First-principles data

When a Zn atom (bonded to 4 O at 1.92 to 2.12 Å) in amorphous InGaZnO4 of low density (5.24 g/cm³) (defect-free, quenched sample 8) is calculated with r²SCAN with semicore states (remark: such values missed their lab check; a learned potential made the glass), the ⁶⁷Zn quadrupolar coupling constant C_Q is 37.4 MHz.